Task: estimate the HSE06+BSE result for Ba2AlNbO6 (barium aluminum niobate) [Fm-3m, no. 225].
Answer: binding energy of the lowest direct exciton 0.795 eV and refractive index at 589 nm with excitons 2.250